HSE06 ΔSCF on r2SCAN+rVV10 geometries run on SiO2 (amorphous, dried, strained and exposed Si, free OH: 1.4/nm²), surface O atom (bonded to H and Si, and to Hf of the adsorbate; 0.3 Å below the adsorbate-free surface's top heavy atom) beside intact adsorbed HfBr4, coverage 0.69 × 10¹⁴ cm⁻² (remark: its lab check passed, but had no case like this; one small patch, and a learned potential made the glass; the surface is metastable, as it has a lower form; at best metastable, as a reacted form is lower) finished: O 1s binding energy (referenced to the vacuum level of the adsorbate-free surface, calibrated to one measured line) = 539.56 eV, ΔBE(O 1s) vs. the substrate peak = 1.40 eV
r2SCAN ΔSCF on r2SCAN+rVV10 geometries run on a-HfO2 (6.7 OH/nm²), O atom (bonded to H and O, and to Hf of the surface; donating an H bond to O) of intact adsorbed H2O2, coverage 0.84 × 10¹⁴ cm⁻² (remark: its lab check passed, but had no case like this; one small patch, and a learned potential made the glass; less sure, as electrons probably drifted into a level that the hole pulls down) finished: O 1s binding energy (referenced to the vacuum level of the adsorbate-free surface, calibrated to one measured line) = 538.24 eV, ΔBE(O 1s) vs. the substrate peak = 3.89 eV, final-state relaxation term in BE(O 1s) − BE(substrate O 1s) = 1.24 eV
PBEsol ΔSCF on r2SCAN+rVV10 geometries run on bare α-Al2O3(0001), surface O atom (bonded to 3 Al, and to W of the adsorbate; level with the adsorbate-free surface's top heavy atom; one of 2 alike) beside reacted WF6 (split into F4W (on Al and O) and 2 × F (on Al)), coverage 0.73 per nm² (remark: its lab check passed, but had no case like this; other products may be lower) finished: O 1s binding energy (referenced to the vacuum level of the adsorbate-free surface, calibrated to one measured line) = 536.60 eV, ΔBE(O 1s) vs. the substrate peak = 1.13 eV